Ti3Pd5 (space group P4/mmm) (-1.5% biaxial strain in the (001) plane) was studied in r2SCAN, where its perpendicular strain ε_⊥ along the (001) normal equals 1.696 %.

Within r2SCAN, Sr4Ag3AuP2Sb2 (space group #44) is found to have an average distance from Au to its 3 nearest neighbors of 2.643 Å.

La3O4Cl (space group #123) was studied in PBEsol, where its calculated lowest direct bandgap equals 3.084 eV.

Within PBEsol, intermetallic Ta2PdRh3Al2 (space group #107) is found to have a cell volume per atom of 14.4 A^3/atom.

silver fluoride (AgF3) (space group #167) (keeping the CuF3 lattice) was studied in r2SCAN, where its highest phonon frequency at q = 0 for the cell used in the calculation equals 560.2 cm^-1.

Within HISS, strontium magnesium hydride (SrMg2H6) (space group #162) is found to have a CBM effective mass of 0.49 m_e.

Within r2SCAN, scandium aluminum nitride (ScAl3N4) (space group #38) (+1% (010) biaxial strain) is found to have a calculated band gap E_g of 3.33 eV.

titanium vanadium nitride (TiVN2) (space group #12) was studied in SevenNet-0 (machine-learned potential), where its highest phonon frequency at q = 0 for the cell used in the calculation equals 532.8 cm^-1.

cesium silver magnesium telluride (CsAgMgTe2) (space group #119) (under uniaxial strain of -1.5% in the [100] direction) was studied in PBEsol (remark: without LO-TO splitting), where its highest phonon wavenumber at q = 0 (without LO–TO splitting) equals 255 cm^-1.

Within r2SCAN, TlSbTeO6 (space group P312) (+2% biaxial strain in the (0001) plane) is found to have a softest optical mode frequency at q = 0 (negative if unstable) of 46.31 cm^-1, an average high-frequency dielectric constant of 3.633, a polarization-averaged long-wavelength refractive index of 1.906 and a double refraction (n_e − n_o) of -0.100.

Within HSE06, rock-salt InSe (space group Fm-3m) (+3% uniaxial strain along [001]) is found to have a softest optical mode frequency at q = 0 (negative if unstable) of 35.54 cm^-1.

Within PBEsol, A15 V3Ni is found to have an electronic density of states near the Fermi level (within about 0.2 eV) of 1.481 states/eV per atom.

Within HSE06, Mg4SeTe3 (space group #121) is found to have a calculated band gap E_g of 3.09 eV.

Within CAM-B3LYP, Ag3TaTe4 (space group P-43m) is found to have a calculated lowest direct bandgap of 4.799 eV.

Within GFN1-xTB (tight binding), spinel CdGa2O4 is found to have a softest optical mode frequency at q = 0 (negative if unstable) of 72.86 cm^-1.

Within HSE06, Ba2AgCuTe2F2 (space group #115) is found to have a calculated band gap E_g of 2.40 eV.